Q: What does PBE0-D3(BJ) give for the gas-phase reaction AlCl2(NHiPr) → AlCl2(NH2) + propene (remark: not checked against measurements)?
A: The activation enthalpy at 298 K (one step) is 303.7 kJ/mol and the activation entropy at 298 K and 1 bar (one step) is 1 J/(mol K).

Q: What does rev-vdW-DF2//r2SCAN+rVV10 give for the reaction [C2H5O]* + MoO2Cl2 → Cl* + [C2H5O]MoO2Cl at a full inhibitor layer of ethanol (bound by EtOH + OH* → C2H5O* + H2O; 5.4 per nm²) on amorphous Al2O3 surface with an OH density of 7.2 nm⁻² (1.11 nm² cell) (remark: not checked against measurements; one patch of a glass that a learned potential made; the slab has a lower form)?
A: The reaction energy (from the separated reactants to the adsorbed products) is -0.66 eV.

Q: What does RPBE//rev-vdW-DF2 give for CH3CH2CH3* → CH3CH2CH2* + H* on Co/Si-terminated CoSi(100) (remark: the reactant is unbound in this method, so this means little)?
A: The activation barrier from the adsorbed reactant is 0.89 eV.

Q: What does r2SCAN + T-matrix and Boltzmann transport give for an Au atom occupying an Al lattice site (Au_{Al}) in 2H-AlN (charge -2, no free-carrier scattering, averaged over directions) (remark: this method missed its lab check on dopants that give free carriers; the defect's scattering is probably a little low; may not be converged in the phonon mesh; rough, as an atom is too loosely held to be harmonic)?
A: The threshold defect concentration (lowering the lattice thermal conductivity at 300 K by 10%) is 2.8e+18 cm⁻³ and the threshold defect concentration (lowering the lattice thermal conductivity at 300 K by 50%) is 4.9e+19 cm⁻³.

Task: estimate the HISS result for V_O defect in amorphous In-Ga oxide, In/Ga = 1/2 (180-atom sample no. 1) (remark: a learned potential made the glass; not checked against measurements; corrected for the glass's own relaxation).
Answer: transition level below conduction band (+2/0, between each charge's most stable site) 0.00 eV

Task: estimate the DFT (PBEsol) result for the band of the bend of OH bonded to Si (mixed with the bend of OH bonded to Hf and Si; Si-O stretch of OH bonded to Si; the 2nd highest in wavenumber of 3 such; one mode per cell) at the reacting site after the step O-H* + Hf(OMe)4 → O-Hf(OMe)3* + MeOH on low-cristobalite SiO2(101) (single-silanol coverage: 4.9 nm⁻²) (1.6 nm² cell) (remark: such values missed their lab check in r2SCAN+rVV10; the product may have lower forms).
Answer: harmonic wavenumber 996 cm-1

Q: What does rev-vdW-DF2 give for the band of the Si-H stretch of SiH bonded to Ge and two Si (one mode per cell) at the reacting site after the step H* + H* → H2(g) (at two bonded surface atoms (Ge-H and Ge-H)) on Si(110):H (1.3 nm² cell) (remark: the product may have lower forms)?
A: The harmonic wavenumber is 2049 cm-1.

Q: What does r2SCAN meta-GGA give for C on Si's site next to O on N's site in beta-Si3N4 (space group P63/m) (in its lowest form at each charge) (remark: the supercell may bias an open shell's anisotropy; not checked against measurements)?
A: The lowest principal value of the elastic dipole (positive if it expands the crystal) (charge 0) is -18.0 eV, the middle principal value of the elastic dipole (positive if it expands the crystal) (charge 0) is -12.3 eV and the highest principal value of the elastic dipole (positive if it expands the crystal) (charge 0) is 3.3 eV.